First-principles data

* InGaO₃(112̄0) on AgLaOS(001): r²SCAN+rVV10 with HSE06 band edges ΔE_v (InGaO₃ relative to AgLaOS) -1.23 eV, ΔE_c (InGaO₃ relative to AgLaOS) -0.324 eV
* Al₄C₃(0001) on ZnO(112̄0), coincidence cell 3: r²SCAN+rVV10 with HSE06 band edges ΔE_v (Al₄C₃ relative to ZnO) 1.76 eV, ΔE_c (Al₄C₃ relative to ZnO) 1.38 eV
* LaP(100) on Si(100): r²SCAN+rVV10 with HSE06 band edges ΔE_v (LaP relative to Si) -0.0547 eV, ΔE_c (LaP relative to Si) -1.10 eV
* P4/nmm NaMgAs(101) on Fd-3m Si(100), fit 2: r²SCAN+rVV10 with HSE06 band edges ΔE_v (NaMgAs relative to Si) -0.530 eV, ΔE_c (NaMgAs relative to Si) 0.110 eV
* SrP(101̄0) on BAs(110): r²SCAN+rVV10 with HSE06 band edges ΔE_v (SrP relative to BAs) -0.290 eV, ΔE_c (SrP relative to BAs) -0.908 eV
* P63/mmc InSe(0001) on P4/nmm SrHCl(001): r²SCAN+rVV10 with HSE06 band edges ΔE_v (InSe relative to SrHCl) 1.07 eV, ΔE_c (InSe relative to SrHCl) -2.85 eV
* AlGa₃N₄(010) [wurtzite (11-20)] on rhombohedral BaTiO₃(112̄0): r²SCAN+rVV10 with HSE06 band edges ΔE_v (AlGa₃N₄ relative to BaTiO₃) 1.40 eV, ΔE_c (AlGa₃N₄ relative to BaTiO₃) 1.46 eV
* PbCl₂(001) on BaCl₂(001): r²SCAN+rVV10 with HSE06 band edges ΔE_v (PbCl₂ relative to BaCl₂) -0.0797 eV, ΔE_c (PbCl₂ relative to BaCl₂) -2.07 eV
* Ge(110) on Mg₃NF₃(100), coincidence cell 2: r²SCAN+rVV10 with HSE06 band edges ΔE_v (Ge relative to Mg₃NF₃) 3.04 eV, ΔE_c (Ge relative to Mg₃NF₃) -1.77 eV
* PbS(110) on rhombohedral LaAlO₃(112̄0): r²SCAN+rVV10 with HSE06 band edges ΔE_v (PbS relative to LaAlO₃) 2.45 eV, ΔE_c (PbS relative to LaAlO₃) -2.35 eV
* GaF₃(101̄4) on Sr₃SiO(100): r²SCAN+rVV10 with HSE06 band edges ΔE_v (GaF₃ relative to Sr₃SiO) -7.87 eV, ΔE_c (GaF₃ relative to Sr₃SiO) -0.790 eV
* Sb₂Te₃(0001) on t-HfO₂(101): r²SCAN+rVV10 with HSE06 band edges ΔE_v (Sb₂Te₃ relative to HfO₂) 3.44 eV, ΔE_c (Sb₂Te₃ relative to HfO₂) -2.65 eV
* GeF₂(101) on BaAl₂O₄(0001): r²SCAN+rVV10 with HSE06 band edges ΔE_v (GeF₂ relative to BaAl₂O₄) 1.21 eV, ΔE_c (GeF₂ relative to BaAl₂O₄) 0.713 eV
* SiO₂(101) (I4̄2d) on RbPrSe₂(101̄4): r²SCAN+rVV10 with HSE06 band edges (remark: 4f levels left out) ΔE_v (SiO₂ relative to RbPrSe₂) -3.16 eV, ΔE_c (SiO₂ relative to RbPrSe₂) 2.15 eV
* I4/mmm Bi2O2Se(112) on P-3m1 SrMg2As2(10-11): r²SCAN+rVV10 with HSE06 band edges ΔE_v (Bi₂O₂Se relative to SrMg₂As₂) -0.929 eV, ΔE_c (Bi₂O₂Se relative to SrMg₂As₂) -1.84 eV
* SnO(001) on BaSnO₃(100): r²SCAN+rVV10 with HSE06 band edges ΔE_v (SnO relative to BaSnO₃) 2.53 eV, ΔE_c (SnO relative to BaSnO₃) 0.183 eV
* trigonal La₂O₃(0001) on Ca₂SnO₄(010): r²SCAN+rVV10 with HSE06 band edges ΔE_v (La₂O₃ relative to Ca₂SnO₄) 0.188 eV, ΔE_c (La₂O₃ relative to Ca₂SnO₄) 0.987 eV
* P21/m HfSe3(10-1) on P213 FeSi(110): r²SCAN+rVV10 with HSE06 band edges ΔE_v (HfSe₃ relative to FeSi) 0.533 eV, ΔE_c (HfSe₃ relative to FeSi) -0.0964 eV
* BaCu₂O₂(001) on CaCd₂Sb₂(0001): r²SCAN+rVV10 with HSE06 band edges ΔE_v (BaCu₂O₂ relative to CaCd₂Sb₂) -1.21 eV, ΔE_c (BaCu₂O₂ relative to CaCd₂Sb₂) 0.795 eV
* NiF₂(101) on CaMgC₂O₆(101̄1): r²SCAN+rVV10 with HSE06 band edges ΔE_v (NiF₂ relative to CaMgC₂O₆) 0.165 eV, ΔE_c (NiF₂ relative to CaMgC₂O₆) -1.04 eV
* SrO(100) on TiPtGe(100): r²SCAN+rVV10 with HSE06 band edges ΔE_v (SrO relative to TiPtGe) -3.51 eV, ΔE_c (SrO relative to TiPtGe) -0.244 eV
* HfSe₃(001) on MgO(100): r²SCAN+rVV10 with HSE06 band edges ΔE_v (HfSe₃ relative to MgO) 0.706 eV, ΔE_c (HfSe₃ relative to MgO) -5.16 eV
* Fm-3m ZrO2(110) on I41/a SrWO4(101): r²SCAN+rVV10 with HSE06 band edges ΔE_v (ZrO₂ relative to SrWO₄) 1.21 eV, ΔE_c (ZrO₂ relative to SrWO₄) 0.255 eV
* Cu₂CdSnTe₄(001) on Ge(100): r²SCAN+rVV10 with HSE06 band edges ΔE_v (Cu₂CdSnTe₄ relative to Ge) -0.278 eV, ΔE_c (Cu₂CdSnTe₄ relative to Ge) -0.437 eV